Compound	System	Functional	Remark	(+3/+1) charge transition level above the a-Si₃N₄ VBM [eV]	Separation between the amorphous Si₃N₄ conduction-band edge and the +3/+1 trap level, EC − Et [eV]	(+3/+1) charge transition level above the a-SiO₂ VBM [eV]	Separation between the amorphous SiO₂ conduction-band edge and the +3/+1 trap level, EC − Et [eV]
an N vacancy near the interface of SiO2 on Si3N4	3.1 Å into the amorphous Si3N4 from interface 1, at a site bonded to 3 Si	HSE06	one site in one model; the glass itself may hold the carrier; this method missed its lab check	0.39	4.06	2.80	4.67